gaseous [Mg(SH)2]2
functional: PBE0-D3(BJ)
shortest center-to-ligand Mg-S distance: 2.290 Å
largest Mg-S separation between central Mg and a ligand S: 2.464 Å
IAO charge on the central Mg: 1.45 e
QTAIM charge on the central Mg: 1.63 e
M···M distance (M = central atom): 3.224 Å